Calculated properties

PET-OMat-S (machine-learned potential) predicts that Cd4Zn4Te7Se (P3m1, no. 156) (remark: without LO-TO splitting) has a maximum zone-center phonon frequency (no LO-TO splitting) of 179 cm-1.
MEAM (force field) gives hcp Cu (P63/mmc) (remark: without LO-TO splitting) a maximum zone-center phonon frequency (no LO-TO splitting) of 219 cm-1.
r²SCAN predicts that a freestanding sheet of boron nitride (BN) (remark: without LO-TO splitting) has a maximum zone-center phonon frequency (no LO-TO splitting) of 1363 cm-1.
PBE predicts that CsS2O6 (R-3m, no. 166) (remark: without LO-TO splitting) has a maximum zone-center phonon frequency (no LO-TO splitting) of 732 cm-1.